DFT results

Task: estimate the PBEsol+U result for HfNbO4 (I41md).
Answer: vibrational frequency with the highest IR intensity 464 cm⁻¹, integrated molar absorption coefficient of the strongest IR band 2394 km/mol, IR intensity summed over all modes 8773 km/mol and maximum polar LO phonon wavenumber 756 cm⁻¹

Q: What does r2SCAN+rVV10 and r2SCAN give for ZrSe$_3$ (P2$_1$/m)?
A: The vibrational frequency with the highest IR intensity is 189 cm⁻¹, the integrated molar absorption coefficient of the strongest IR band is 468 km/mol, the IR intensity summed over all modes is 671 km/mol and the maximum polar LO phonon wavenumber is 306 cm⁻¹.

Task: estimate the r2SCAN+rVV10 and r2SCAN result for Rb2S5 (P212121).
Answer: vibrational frequency with the highest IR intensity 488 cm⁻¹, integrated molar absorption coefficient of the strongest IR band 97.6 km/mol, IR intensity summed over all modes 496 km/mol and maximum polar LO phonon wavenumber 505 cm⁻¹

Q: What does r²SCAN give for 10H-ZnS?
A: The vibrational frequency with the highest IR intensity is 273 cm⁻¹, the integrated molar absorption coefficient of the strongest IR band is 352 km/mol, the IR intensity summed over all modes is 536 km/mol and the maximum polar LO phonon wavenumber is 342 cm⁻¹.
Experiment gives ZnS (phase not stated) a zone-centre LO phonon of 349 cm⁻¹ (298 K, Raman scattering).

Task: estimate the r2SCAN+U and HSE06 result for ZnVMoO$_4$ (C2/c).
Answer: vibrational frequency with the highest IR intensity 461 cm⁻¹, integrated molar absorption coefficient of the strongest IR band 859 km/mol, IR intensity summed over all modes 4819 km/mol and maximum polar LO phonon wavenumber 677 cm⁻¹

Task: estimate the r²SCAN result for Sr$_2$BiTaO$_6$ (C2/m).
Answer: vibrational frequency with the highest IR intensity 60 cm⁻¹, integrated molar absorption coefficient of the strongest IR band 2074 km/mol, IR intensity summed over all modes 15306 km/mol and maximum polar LO phonon wavenumber 666 cm⁻¹

Task: estimate the r2SCAN and HSE06 result for Gd$_2$CuO$_4$ (Cmce).
Answer: vibrational frequency with the highest IR intensity 314 cm⁻¹, integrated molar absorption coefficient of the strongest IR band 1165 km/mol, IR intensity summed over all modes 5302 km/mol and maximum polar LO phonon wavenumber 637 cm⁻¹

Task: estimate the PBEsol+U result for La$_5$V$_2$O$_{12}$ (C2).
Answer: vibrational frequency with the highest IR intensity 274 cm⁻¹, integrated molar absorption coefficient of the strongest IR band 3832 km/mol, IR intensity summed over all modes 20596 km/mol and maximum polar LO phonon wavenumber 751 cm⁻¹